First-principles data

compound  symmetry  case  functional  result
Sr2MgSnO5  Cmc21  -  r²SCAN  position of the strongest Raman peak 586 cm-1; Raman peak area percent (strongest line) 33; scattering efficiency per unit path length and solid angle of the strongest Raman peak 110 ×10⁻⁹ per cm per sr; combined scattering efficiency of all Raman-active modes 320 ×10⁻⁹ per cm per sr; orientationally averaged clamped-ion permittivity 3.62
C2H7GdO8S  P-1  -  r²SCAN+rVV10  vibrational contribution to the free energy at 50 K 177 meV atom⁻¹; vibrational contribution to the free energy at 100 K 176 meV atom⁻¹; vibrational contribution to the free energy at 200 K 169 meV atom⁻¹; vibrational contribution to the free energy at 298 K 158 meV atom⁻¹; vibrational contribution to the free energy at 600 K 99 meV atom⁻¹; vibrational contribution to the free energy at 1000 K -22 meV atom⁻¹
ordered SnSe0.5S1.5  Pm  holes in the valence band  HSE06+SOC  thermoelectric power at room temperature and a carrier density of 1e+18 cm⁻³ 556 μV/K; thermoelectric power at room temperature and a carrier density of 1e+19 cm⁻³ 359 μV/K; thermoelectric power at room temperature and a carrier density of 1e+20 cm⁻³ 172 μV/K; thermoelectric power at room temperature and a carrier density of 1e+21 cm⁻³ 41 μV/K
Ba6SeS5  C2/m  at 600 K  r²SCAN+rVV10  median phonon MFP for thermal transport 39 nm; thermal-conductivity-weighted median phonon group velocity 2.0 km/s; median lifetime of heat-carrying phonons 17 ps